Simulation summary

rev-vdW-DF2 predicts that H2 on N(CH3)2-precovered Mo(110) (2.7 N(CH3)2/nm²) (surface cell area 1.12 nm²) (remark: an adsorbed state may be short-lived) has a shortest bond from adsorbate H to surface Mo of 1.88 Å and a H-H bond length within the adsorbate of 0.90 Å.